First-principles data

formula, case, theory, remark, result
intact Al–O bond near the interface between Al2O3 and 4H-SiC(0001), "1.3 Å into the amorphous Al2O3 from interface 1, the Si face, (0001), of 4H-SiC against Al2O3, total charge 0, reaction: Al-O + H2O → Al-OH + H-O", r2SCAN+rVV10, one path at one site in one model; an end point may not be fully relaxed; not checked against measurements, "Ea,fwd 1.22 eV; activation energy for the reverse reaction, Ea,r 0.22 eV; reaction energy, ΔE 1.00 eV"
three-Ga-backed N dangling-bond trap near the Al2O3-on-Al0.25Ga0.75N(0001) interface, "1.0 Å into the Al0.25Ga0.75N from interface 2, the N face, (000-1), of Al0.25Ga0.75N against Al2O3, total charge 0, reaction: N-H → bare N + H on a nearby anion", r2SCAN meta-GGA, one path at one site in one model; not checked against measurements, "Ea,fwd 1.75 eV; activation energy for the reverse reaction, Ea,r 0.08 eV; reaction energy, ΔE 1.67 eV"
unbroken Si-O bond near the HfO2-on-Si(001) interface, "0.4 Å into the Si from interface 1, the upper (001) face of Si against HfO2, total charge 0, reaction: Si-O + H2O → Si-OH + H-O", HISS, one path at one site in one model; the bonds that change differ from those named; not checked against measurements, "Ea,fwd 1.59 eV; activation energy for the reverse reaction, Ea,r 0.86 eV; reaction energy, ΔE 0.73 eV"
a Ge dangling bond (backed by two Ge and one Si) near the interface of SiO2 on relaxed Si0.25Ge0.75(001), "0.5 Å into the Si0.25Ge0.75 from interface 2, total charge 0, reaction: Ge-H → bare Ge + H in a nearby bond", RPBE, "one path at one site in one model; more than one step, with one saddle converged; the same calculation in HSE06 missed its lab check", "Ea,fwd 1.78 eV; activation energy for the reverse reaction, Ea,r 0.60 eV"
missing O atom near the interface of a GeO2 film on Ge(001), "1.9 Å into the amorphous GeO2 from interface 1, total charge 0, reaction: Ge-Ge + HF → Ge-F + H-Ge", HISS, one path at one site in one model; not checked against measurements, "Ea,fwd 2.04 eV"
nitrogen vacancy (V_N) in the vicinity of the HfO2/GaN(0001) interface, "6.2 Å into the GaN from interface 2, the N face, (000-1), of GaN against HfO2, total charge +2, reaction: H in the N vacancy → the vacancy + H on a nearby anion", HISS, one path at one site in one model; an end point may not be fully relaxed; a higher saddle may be missing; not checked against measurements, "Ea,fwd 2.50 eV"
regular Zr-O bond near the interface of crystalline monoclinic ZrO2(001) on amorphous SiO2, "0.3 Å into the monoclinic ZrO2 from interface 1, total charge 0, reaction: Zr-O + H2 → Zr-H + H-O", HISS, one path at one site in one model; not checked against measurements, "Ea,fwd 1.73 eV; activation energy for the reverse reaction, Ea,r 0.65 eV; reaction energy, ΔE 1.08 eV"
Si0.5Ge0.5(001)/SiO2 interface with Si0.5Ge0.5 pseudomorphically strained to Si, "Si dangling bond (backed by two Si and one Ge, a centre of the Pb family) near the interface, 0.9 Å into the Si0.5Ge0.5 from interface 1, total charge 0, reaction: Si• + HF → Si-F + H", HISS, "one path at one site in one model; the released atom ends up bonded, not free; an end point may not be fully relaxed; more than one step, with one saddle converged; not checked against measurements", "Ea,fwd 1.52 eV"
vacant O site near the amorphous SiO2/monolayer MoS2 interface, "8.0 Å into the amorphous SiO2 from interface 1, total charge 0, reaction: Si-Si + a free H atom → Si• + H-Si, or a bridge of H", HISS, one path at one site in one model; may include a change elsewhere in the stack; not checked against measurements, "Ea,fwd 0.05 eV; activation energy for the reverse reaction, Ea,r 1.81 eV; reaction energy, ΔE -1.75 eV"
regular As-As bond near the Al2O3/As-terminated GaAs(001) interface, "1.5 Å into the GaAs from interface 2, the lower As-terminated (001) face of GaAs against Al2O3, total charge 0, reaction: As-As + H2O → As-OH + H-As", HSE06 hybrid DFT, one path at one site in one model; the molecule starts bonded to another atom; may include a change elsewhere in the stack; not checked against measurements, "Ea,fwd 2.77 eV; reaction energy, ΔE 1.23 eV"
a Ge dangling bond (backed by three Ge) near the interface of Al2O3 on Ge(001), "0.7 Å into the Ge from interface 1, the upper (001) face of Ge against Al2O3, total charge 0, reaction: Ge-H + H′2 → Ge-H′ + HH′", r2SCAN meta-GGA, "one path at one site in one model; an end point may not be fully relaxed; more than one step, with one saddle converged; the path dips below its start; HSE06 and r2SCAN have different tops; not checked against measurements", "Ea,fwd 0.88 eV"
near-interfacial V_O center in the SiO2 (amorphous)/β-Ga2O3(-201) stack, "5.1 Å into the amorphous SiO2 from interface 1, total charge 0, reaction: Si-Si + a free H atom → Si• + H-Si, or a bridge of H", LC-ωPBE, one path at one site in one model; not checked against measurements, "Ea,fwd 0.06 eV; activation energy for the reverse reaction, Ea,r 1.35 eV; reaction energy, ΔE -1.29 eV"
Si-centred dangling bond with C₃ back-bonds near the nitrogen-incorporated SiO2/4H-SiC polar-face interfaces, "0.7 Å into the 4H-SiC from interface 1, the Si face, (0001), of 4H-SiC against nitrided SiO2, total charge 0, reaction: Si-H + HF → Si-F + H2", r2SCAN meta-GGA, one path at one site in one model; not checked against measurements, "Ea,fwd 1.67 eV"
gallium dangling bond back-bonded to three nitrogen atoms near the interface of Si3N4 on polar Al0.25Ga0.75N faces, "0.6 Å into the Al0.25Ga0.75N from interface 1, the metal face, (0001), of Al0.25Ga0.75N against Si3N4, total charge 0, reaction: Ga-H → bare Ga + H on a nearby anion", RPBE, one path at one site in one model; a route with other bond changes is lower; not checked against measurements, "Ea,fwd 2.46 eV"
oxygen vacancy near the a-La2O3/a-SiO2 interface, "5.9 Å into the amorphous SiO2 from interface 1, total charge 0, reaction: Si-Si + H2 → Si-H + H-Si", RPBE, one path at one site in one model; not checked against measurements, "Ea,fwd 2.05 eV; activation energy for the reverse reaction, Ea,r 2.50 eV; reaction energy, ΔE -0.46 eV"
"near-interface N dangling bond with mixed back bonds (two Ga, one Al) for SiO2 on polar-oriented Al0.25Ga0.75N", "0.8 Å into the Al0.25Ga0.75N from interface 2, the N face, (000-1), of Al0.25Ga0.75N against SiO2, total charge 0, reaction: N-H → bare N + H on a nearby anion", HISS, one path at one site in one model; not checked against measurements, "Ea,fwd 1.56 eV; activation energy for the reverse reaction, Ea,r 0.27 eV; reaction energy, ΔE 1.29 eV"
Si dangling bond with two Si and one O back bonds near the Si(001)/Al2O3 interface, "0.6 Å into the Si from interface 1, the upper (001) face of Si against Al2O3, total charge 0, reaction: Si-H → bare Si + H on a nearby anion", r2SCAN meta-GGA, one path at one site in one model; the same calculation in HSE06 missed its lab check, "Ea,fwd 1.92 eV"
missing O atom near the interface of a Si4O5N2 film on Si(001), "0.3 Å into the amorphous Si4O5N2 from interface 1, total charge 0, reaction: Si-Si + H2S → Si-SH + H-Si", r2SCAN meta-GGA, one path at one site in one model; not checked against measurements, "Ea,fwd 2.17 eV; activation energy for the reverse reaction, Ea,r 2.22 eV; reaction energy, ΔE -0.05 eV"
a Si dangling bond (backed by two Si and one Ge) near the interface of HfO2/SiO2 on Si0.75Ge0.25(001) strained to Si, "0.4 Å into the Si0.75Ge0.25 from interface 1, the upper (001) face of Si0.75Ge0.25 against SiO2, total charge 0, reaction: Si-H + H2O → Si-OH + H2", HSE06 hybrid DFT, one path at one site in one model; the molecule starts bonded to another atom; not checked against measurements, "Ea,fwd 3.01 eV"
Ga dangling bond with two Sb and one O back-bond near the Al2O3/Ga-terminated GaSb(001) interface, "0.2 Å into the GaSb from interface 1, the upper cation-terminated (001) face of GaSb against Al2O3, total charge 0, reaction: Ga• + HF → Ga-F + H", r2SCAN meta-GGA, "one path at one site in one model; the released atom ends up bonded, not free; an end point may not be fully relaxed; the climb out of an intermediate well exceeds this barrier; a higher saddle may be missing; more than one step, with one saddle converged; the path dips below its start; the reactants have a lower arrangement; not checked against measurements", "Ea,fwd 0.72 eV"
gallium dangling bond back-bonded to three nitrogen atoms near the interface of SiO2 on polar GaN faces, "0.7 Å into the GaN from interface 1, the Ga face, (0001), of GaN against SiO2, total charge 0, reaction: Ga-H → bare Ga + H on a nearby anion", HISS, "one path at one site in one model; more than one step, with one saddle converged; not checked against measurements", "Ea,fwd 2.71 eV; activation energy for the reverse reaction, Ea,r 0.66 eV"
Si0.75Ge0.25(110)/SiO2 interface with Si0.75Ge0.25 pseudomorphically strained to Si, "Si dangling bond (backed by three Si, a centre of the Pb family) near the interface, 0.9 Å into the Si0.75Ge0.25 from interface 1, total charge 0, reaction: Si-H + H′2 → Si-H′ + HH′", HSE06 hybrid DFT, one path at one site in one model; this method missed its lab check, "Ea,fwd 2.63 eV; activation energy for the reverse reaction, Ea,r 2.62 eV; reaction energy, ΔE 0.01 eV"
As_2O≡Ga• defect near the interface of Al2O3 on cation-ended In0.5Ga0.5As(001), "0.5 Å into the In0.5Ga0.5As from interface 1, the upper cation-terminated (001) face of In0.5Ga0.5As against Al2O3, total charge 0, reaction: among the atoms of Ga-H + HCl, a step that breaks Cl-H and forms In-Cl, Al-O and H-H", r2SCAN+rVV10, one path at one site in one model; a more direct path may be much lower; the H2 is bound to the site; the start is hardly a minimum; not checked against measurements, "Ea,fwd 0.02 eV"
regular near-interface Si–Si bond in SiO2/Si(001) model 3, "1.6 Å into the Si from interface 1, total charge 0, reaction: Si-Si + NH3 → Si-NH2 + H-Si", HISS, one path at one site in one model; not checked against measurements, "Ea,fwd 2.99 eV; activation energy for the reverse reaction, Ea,r 1.89 eV; reaction energy, ΔE 1.10 eV"